DFT results

Crystal, Symmetry, System, Method, Remark, Result
Os (osmium), "P63/mmc, No. 194", "unsupported (0001) film with a thickness of 0.22 nm, made, 1 atom thick, at 300 K, current in the [11-20] direction", r2SCAN, "not checked against measurements; the relaxation wasn't fully converged; magnetic here, unlike the bulk, perhaps spuriously; functionals differ widely on its moments; a lower magnetic state may have been missed", conductance per unit width in the ballistic limit 9.19 G₀/nm; Sharvin conductance per unit cross section GSh/A 3.30 ×10¹⁵ S/m²; ballistic conductance per unit area relative to bulk 2.81; σ/σ_bulk in the constant relaxation time approximation with τ = τ_bulk 3.31; ratio of majority-spin to total ballistic conductance 43 %
CoAl (cobalt monoaluminide), "Pm-3m, No. 221", "unsupported (100) film with a thickness of 1.27 nm, made, 9 atomic layers, Al-terminated on both sides, T = 300 K, transport along [011]", r²SCAN on rescaled PBEsol geometries, not checked against measurements, G_ball/W (ΔEF = -0.2 eV) 9.75 G₀/nm; G_ball/W (ΔEF = -0.1 eV) 9.78 G₀/nm; G_ball/W (ΔEF = +0.1 eV) 9.26 G₀/nm; G_ball/W (ΔEF = +0.2 eV) 10.7 G₀/nm